First-principles data

- Gd,Ti-codoped t-HfO₂ (P42/nmc) with 12.5% Gd and 6.25% Ti on the cation sublattice and 3.12% of O sites vacant for charge compensation, fully relaxed Hf₂₆Gd₄Ti₂O₆₂ supercell, one special quasi-random structure: PBEsol (remark: the same calculation in r2SCAN+rVV10 missed its lab check; the polar phase is strongly distorted; the tetragonal cell is distorted, and is tetragonal only on average; nearer to cubic than to tetragonal) relative energy with respect to the ferroelectric Pca2_1 phase -31.6 meV per formula unit
- P42/nmc tetragonal ZrO₂ containing 9.38% germanium on the metal sites, fully relaxed Zr₂₉Ge₃O₆₄ supercell, one special quasi-random structure: PBEsol (remark: the same calculation in r2SCAN+rVV10 missed its lab check; the polar phase is strongly distorted) relative energy with respect to the ferroelectric Pca2_1 phase -31.2 meV per formula unit
- monoclinic P21/c ZrO₂ with 12.5% cation-site In doping and 3.12% of O sites vacant for charge compensation, fully relaxed Zr₂₈In₄O₆₂ supercell, one special quasi-random structure: HSE06 on r2SCAN+rVV10 geometries (remark: not checked against measurements) relative energy with respect to the ferroelectric Pca2_1 phase -61.4 meV per formula unit
- B-doped orthorhombic Pbcn HfO₂ with 12.5% of cation sites doped and charge-compensating O vacancies on 3.12% of O sites, fully relaxed Hf₂₈B₄O₆₂ supercell, one special quasi-random structure: r2SCAN+rVV10 (remark: not checked against measurements) relative energy with respect to the ferroelectric Pca2_1 phase 95.3 meV per formula unit
- Ge-doped monoclinic Hf₀.₅Zr₀.₅O₂ (P21/c) with 9.38% of cation sites substituted, fully relaxed Zr₁₅Hf₁₄Ge₃O₆₄ supercell, one special quasi-random structure: r2SCAN+rVV10 (remark: not checked against measurements) relative energy with respect to the ferroelectric Pca2_1 phase -28.8 meV per formula unit
- Mo-doped t-HfO₂ (P42/nmc) with 12.5% of cation sites substituted and 6.25% of cation sites vacant for charge compensation, fully relaxed Hf₂₆Mo₄O₆₄ supercell, one special quasi-random structure: LDA (remark: the same calculation in r2SCAN+rVV10 missed its lab check; the tetragonal cell is distorted, and is tetragonal only on average) relative energy with respect to the ferroelectric Pca2_1 phase -5.9 meV per formula unit
- Sc+Ta co-substituted Hf₀.₅Zr₀.₅O₂ with the tetragonal P42/nmc structure (cation-site fractions: 6.25% Sc, 6.25% Ta), fully relaxed Hf₁₄Zr₁₄Sc₂Ta₂O₆₄ supercell, one special quasi-random structure: r2SCAN+rVV10 (remark: this method missed its lab check) relative energy with respect to the ferroelectric Pca2_1 phase 54.8 meV per formula unit
- HfO₂:Al,Ti (Pbcn, cation fractions 6.25% Al and 3.12% Ti, compensating V_O on 1.56% of O sites), fully relaxed Hf₂₉Al₂TiO₆₃ supercell, one special quasi-random structure: r2SCAN (remark: not checked against measurements) relative energy with respect to the ferroelectric Pca2_1 phase 7.4 meV per formula unit
- non-polar orthorhombic (Pbcn) HfO2 with uncompensated vacancies on 1.56% of the O sites, Hf₃₂O₆₃ supercell, cell shape and volume relaxed to zero stress: r2SCAN+rVV10 (remark: not checked against measurements) relative energy with respect to the ferroelectric Pca2_1 phase 83.2 meV per formula unit
- C-doped monoclinic ZrO₂ (P21/c) with 6.25% of cation sites substituted, fully relaxed Zr₃₀C₂O₆₄ supercell, one special quasi-random structure: r2SCAN (remark: not checked against measurements) relative energy with respect to the ferroelectric Pca2_1 phase -52.7 meV per formula unit
- tetragonal (P42/nmc) ZrO2 with La on 6.25% of the cation sites, Si on 3.12% of the cation sites and compensating vacancies on 1.56% of the O sites, stress-free, one quasi-random Zr29La2SiO63 cell: r2SCAN (remark: the same calculation in r2SCAN+rVV10 missed its lab check) relative energy with respect to the ferroelectric Pca2_1 phase -34.6 meV per formula unit
- Hf₀.₅Zr₀.₅O₂ + 6.25 at.% Y (cation basis), orthorhombic Pbca, antipolar, with 1.56% of O sites empty to balance the dopant charge, fully relaxed Hf₁₅Zr₁₅Y₂O₆₃ supercell, one special quasi-random structure: r2SCAN (remark: not checked against measurements) relative energy with respect to the ferroelectric Pca2_1 phase -9.2 meV per formula unit
- P21/c Hf₀.₅Zr₀.₅O₂ co-doped with 3.12% Al and 3.12% Y on the cation sublattice, charge-compensated by vacancies on 1.56% of O sites, fully relaxed Hf₁₅Zr₁₅AlYO₆₃ supercell, one special quasi-random structure: HSE06 on r2SCAN+rVV10 geometries (remark: not checked against measurements) relative energy with respect to the ferroelectric Pca2_1 phase -58.0 meV per formula unit
- monoclinic P21/c phase of ZrO₂ with 12.5% of its cations replaced by Y, one adjacent cation plane after another along the c axis of the polar phase, and 3.12% of its O atoms removed for charge neutrality, Zr₂₈Y₄O₆₂ supercell, cell shape and volume relaxed to zero stress: r2SCAN+rVV10 (remark: not checked against measurements; the polar phase is strongly distorted) relative energy with respect to the ferroelectric Pca2_1 phase -2.9 meV per formula unit
- antipolar orthorhombic HfO₂ (Pbca) with 9.38% N substitution on the anion sublattice and 4.69% compensating vacancies on the O sublattice, Hf₃₂O₅₅N₆ supercell, cell shape and volume relaxed to zero stress: HSE06 on r2SCAN+rVV10 geometries (remark: not checked against measurements) relative energy with respect to the ferroelectric Pca2_1 phase -4.7 meV per formula unit
- antipolar orthorhombic (Pbca) ZrO2 with B on 6.25% of the cation sites and compensating vacancies on 1.56% of the O sites, stress-free, one quasi-random Zr30B2O63 cell: r2SCAN+rVV10 (remark: not checked against measurements) relative energy with respect to the ferroelectric Pca2_1 phase -6.4 meV per formula unit
- antipolar orthorhombic (Pbca) ZrO2 with Ge on 12.5% of the cation sites, with the dopants clustered on neighbouring sites, stress-free, Zr28Ge4O64 cell: r2SCAN (remark: not checked against measurements) relative energy with respect to the ferroelectric Pca2_1 phase 67.6 meV per formula unit
- antipolar orthorhombic (Pbca) ZrO₂ with Sn on 3.12% of cation sites and uncompensated O vacancies on 3.12% of O sites, fully relaxed Zr₃₁SnO₆₂ supercell, one special quasi-random structure: LDA (remark: not checked against measurements) relative energy with respect to the ferroelectric Pca2_1 phase -5.1 meV per formula unit
- Lu+Ta co-substituted ZrO₂ with the tetragonal P42/nmc structure (cation-site fractions: 12.5% Lu, 12.5% Ta), fully relaxed Zr₂₄Lu₄Ta₄O₆₄ supercell, one special quasi-random structure: r2SCAN (remark: the same calculation in r2SCAN+rVV10 missed its lab check) relative energy with respect to the ferroelectric Pca2_1 phase 5.7 meV per formula unit
- antipolar orthorhombic (Pbca) ZrO2 with La on 12.5% of the cation sites and compensating vacancies on 3.12% of the O sites, with the dopants clustered on neighbouring sites, Zr₂₈La₄O₆₂ supercell, cell shape and volume relaxed to zero stress: r2SCAN (remark: not checked against measurements; the polar phase is strongly distorted) relative energy with respect to the ferroelectric Pca2_1 phase -13.0 meV per formula unit
- antipolar orthorhombic (Pbca) ZrO2 with Cd on 6.25% of the cation sites and compensating vacancies on 3.12% of the O sites, stress-free, one quasi-random Zr30Cd2O62 cell: LDA (remark: not checked against measurements) relative energy with respect to the ferroelectric Pca2_1 phase -14.7 meV per formula unit
- tetragonal (P42/nmc) Hf0.5Zr0.5O2 with Ni on 9.38% of the cation sites and compensating vacancies on 4.69% of the O sites, stress-free, one quasi-random Zr15Hf14Ni3O61 cell: r2SCAN (remark: the same calculation in r2SCAN+rVV10 missed its lab check; the tetragonal cell is distorted, and is tetragonal only on average) relative energy with respect to the ferroelectric Pca2_1 phase -11.7 meV per formula unit
- P42/nmc tetragonal HfO₂, Bi on 12.5% of cation sites, compensating O vacancies on 3.12% of O sites, fully relaxed Hf₂₈Bi₄O₆₂ supercell, one special quasi-random structure: r2SCAN (remark: the same calculation in r2SCAN+rVV10 missed its lab check; the tetragonal cell is distorted, and is tetragonal only on average) relative energy with respect to the ferroelectric Pca2_1 phase 5.5 meV per formula unit
- monoclinic P21/c ZrO₂ with 3.12% cation-site Pb doping and 1.56% of O sites vacant for charge compensation, fully relaxed Zr₃₁PbO₆₃ supercell, one special quasi-random structure: r2SCAN (remark: not checked against measurements) relative energy with respect to the ferroelectric Pca2_1 phase -35.1 meV per formula unit